formula	space group	system	theory	remark	frequency at which the cumulative κL reaches 50% of its total [THz]	phonon mean free path ℓ at which the normalised accumulated κ is 50% [nm]
rock-salt magnesium oxide	-	arsenic atom occupying a magnesium lattice site (AsMg), defect charge +3, conc. 1E20 cm-3, temp. 300 K, relaxation-time approx., w/o free-carrier scattering	r²SCAN + T-matrix and Boltzmann transport	this method missed its lab check on dopants that give free carriers; the defect's scattering is probably a little low	5.6	31
4H-SiC	P63mc	interstitial Mo, 4H polytype, neutral, 1e20 defects/cm³, 300 K, relaxation-time approximation	HSE06 (partly with r²SCAN force constants) + T-matrix and Boltzmann transport	the same calculation in r2SCAN missed its lab check; from a small supercell, whose images affect the defect strongly	2.4	1700
diamond-cubic germanium	-	bromine substitutional (BrGe), defect charge +1, conc. 1E20 cm-3, temp. 300 K, relaxation-time approx., w/o free-carrier scattering	PBEsol (partly with r²SCAN force constants) + T-matrix and Boltzmann transport	the same calculation in r2SCAN missed its lab check on dopants that give free carriers; rough, as its electronic state depends on the k-points; the host's gap nearly or wholly closes in this functional	0.82	870
indium gallium zinc oxide	R3m, #160	silicon atom occupying a gallium lattice site (SiGa), ordered structure, +1 charge state, defect concentration 1×10²⁰ cm⁻³, 300 K, RTA, electron-phonon scattering neglected	HSE06 (partly with r²SCAN force constants) + T-matrix and Boltzmann transport	the same calculation in r2SCAN missed its lab check on dopants that give free carriers; the defect's scattering is probably a little low; the real, disordered material conducts heat much less well	1.8	180
zinc-blende indium phosphide	F-43m, #216	antimony atom occupying an indium lattice site (SbIn), defect charge +2, conc. 1E20 cm-3, temp. 300 K, relaxation-time approx., w/o free-carrier scattering	r²SCAN + T-matrix and Boltzmann transport	this method missed its lab check on dopants that give free carriers; the defect's scattering is probably a little low	1.3	590
c-boron nitride	-	carbon atom occupying a nitrogen lattice site (CN), defect charge -1, conc. 1E20 cm-3, temp. 300 K, relaxation-time approx., w/o free-carrier scattering	r²SCAN + T-matrix and Boltzmann transport	this method missed its lab check on dopants that give free carriers; the defect's scattering is probably a little low	11	280
C	Fd-3m	Cl on C's site, charge +1, no free-carrier scattering, 1e20 defects/cm³, 300 K, relaxation-time approximation	PBEsol (partly with r²SCAN force constants) + T-matrix and Boltzmann transport	the same calculation in r2SCAN missed its lab check on dopants that give free carriers; from a small supercell, whose images affect the defect strongly; the force constants are rough	4.7	1500
wurtzite aluminum nitride	P63mc, #186	tungsten atom occupying an aluminum lattice site (WAl), defect charge +3, conc. 1E20 cm-3, temp. 300 K, relaxation-time approx., w/o free-carrier scattering	r²SCAN + T-matrix and Boltzmann transport	this method missed its lab check on dopants that give free carriers; the defect's scattering is probably a little low	5.6	40
silicon-I	-	niobium substitutional (NbSi), defect charge +1, Nb in a relaxed off-site position, scattering by free carriers excluded, 1e20 defects per cm³, at 300 K within the RTA	r²SCAN + T-matrix and Boltzmann transport	this method missed its lab check on dopants that give free carriers	1.3	2000
zinc-blende GaAs	F-43m	Ru on Ga's site, charge +1, no free-carrier scattering, 1e20 defects/cm³, 300 K, relaxation-time approximation	HSE06 (partly with r²SCAN force constants) + T-matrix and Boltzmann transport	the same calculation in r2SCAN missed its lab check on dopants that give free carriers; the defect's scattering is probably a little low; from a small supercell, whose images affect the defect strongly	1.6	240
rutile SnO2	P42/mnm	Sb on Sn's site, charge +1, no free-carrier scattering, 1e20 defects/cm³, 300 K, relaxation-time approximation	PBEsol (partly with r²SCAN force constants) + T-matrix and Boltzmann transport	the same calculation in r2SCAN missed its lab check on dopants that give free carriers; the defect's scattering is probably a little low	2.9	66
alpha-alumina	-	carbon atom occupying an oxygen lattice site (CO), defect charge -2, conc. 1E20 cm-3, temp. 300 K, relaxation-time approx., w/o free-carrier scattering	r²SCAN + T-matrix and Boltzmann transport	this method missed its lab check on dopants that give free carriers; the defect's scattering is probably a little low; the change in the bonds probably reaches beyond the atoms calculated	4.4	66